Simulation summary

According to HSE06, Ge on Sb's site in Al8SbAs7 (F-43m) (an ordered alloy) has a distance from the Ge atom to its nearest neighbour, Al (charge 0) of 2.43 Å, a displacement of the Ge atom from the lattice site (charge 0) of 0.07 Å, a distance from the Ge atom to its nearest neighbour, Al (charge -1) of 2.41 Å and a displacement of the Ge atom from the lattice site (charge -1) of 0.01 Å.